DFT results

K<sub>2</sub>NaTlO<sub>3</sub> [#14] was studied in DFT-r2SCAN, where its energy of formation equals -1.27 eV per atom. Within DFT-r2SCAN, Sc<sub>4</sub>Mg<sub>5</sub>Zr<sub>4</sub> [#87] is found to have an energy of formation of 0.02 eV per atom. Within r²SCAN+rVV10, InSn<sub>2</sub>I<sub>5</sub> [#140] is found to have an energy of formation of -0.51 eV per atom. aluminum vanadate (AlVO<sub>4</sub>) [#30] was studied in DFT-r2SCAN, where its energy of formation equals -2.80 eV per atom.